First-principles data

intermetallic TiTaNb [Fmm2, no. 42] / r2SCAN / magnetic moment: 0.00 μB/atom
lithium europium arsenide LiEuAs [P-62m, no. 189] / PBE / magnetic moment: 2.33 μB/atom
CaBiS₂Cl [Pnma, no. 62] / r2SCAN+rVV10 / magnetic moment: 0.00 μB/atom
CoTh2N3 [Immm] / r2SCAN / magnetic moment: 0.00 μB/atom
CuCrO(PO₄) [C2/c, no. 15] / r2SCAN+U / magnetic moment: 0.25 μB/atom
rock-salt PrN / PBE (remark: 4f moments left out) / magnetic moment: 0.00 μB/atom
cerium uranium oxide CeUO₄ [R-3m, no. 166] / r2SCAN+U / magnetic moment: 0.00 μB/atom
Ca2ThP2 [R-3m] / r2SCAN+rVV10 / magnetic moment: 0.00 μB/atom
palladium iridium telluride Pd₂IrTe₄ [R-3m, no. 166] / r2SCAN+rVV10 / magnetic moment: 0.00 μB/atom
intermetallic AuIn₂ [P6₃/mmc, no. 194] / PBE / magnetic moment: 0.00 μB/atom
Rb2AgSbI6 [P-3] / r2SCAN+rVV10 / magnetic moment: 0.00 μB/atom
intermetallic U₃Au₄Ga₄ [C2/m, no. 12] / r2SCAN / magnetic moment: 0.00 μB/atom
vanadium technetium fluoride VTcF₇ [P4/m, no. 83] / r2SCAN+U / magnetic moment: 0.00 μB/atom
intermetallic Ca₃La₈Ni₈ [R-3m, no. 166] / r2SCAN / magnetic moment: 0.00 μB/atom
LiNi2O4 [Imma] / r2SCAN+U / magnetic moment: 0.14 μB/atom
rubidium copper selenide Rb₃Cu₄Se₈ [P4/m, no. 83] / r2SCAN / magnetic moment: 0.00 μB/atom
T2-MgAl2C2 [P-3m1] / HSE06 / magnetic moment: 0.00 μB/atom
strontium silver antimonide SrAgSb [P6₃/mmc, no. 194] / HSE06 / magnetic moment: 0.00 μB/atom
Cs₃NiO₂(CO₃) [P-1, no. 2] / r2SCAN+U / magnetic moment: 0.00 μB/atom
PbSiS₃ [Cmce, no. 64] / r2SCAN / magnetic moment: 0.00 μB/atom
barium nickel tantalum oxide Ba₃NiTa₂O₉ [P-3m1, no. 164] / r2SCAN+U / magnetic moment: 0.00 μB/atom
HAsOI₂ [P-1, no. 2] / r2SCAN+D4 / magnetic moment: 0.00 μB/atom
rhombohedral Ba₂BiTaO₆ / r2SCANh / magnetic moment: 0.00 μB/atom
rhodium boride RhB [Fm-3m, no. 225] / r2SCAN / magnetic moment: 0.00 μB/atom
cesium niobium oxide CsNb₂O₄ [Pmc2₁, no. 26] / r2SCAN / magnetic moment: 0.07 μB/atom
intermetallic Cr₂CuAu [P4/mmm, no. 123] / PBE / magnetic moment: 0.00 μB/atom
SiP [R-3m] / r2SCAN+rVV10 / magnetic moment: 0.00 μB/atom
SrI2 [I41/amd] / r2SCAN+rVV10 / magnetic moment: 0.00 μB/atom
niobium osmium silicide NbOsSi [P-62m, no. 189] / PBE / magnetic moment: 0.00 μB/atom
Ru3Sb2TeS3 [Pc] / PBE / magnetic moment: 0.00 μB/atom
lead vanadium oxide PbV₂O₆ [C2/m, no. 12] / r2SCAN / magnetic moment: 0.00 μB/atom
Li3BiS4 [I-42m] / HSE06 / magnetic moment: 0.00 μB/atom